First-principles data

| Compound | Space group | Method | net magnetic moment μ [μB per atom] |
|---|---|---|---|
| Ir3Ge4 | C2/m | r2SCAN | 0.00 |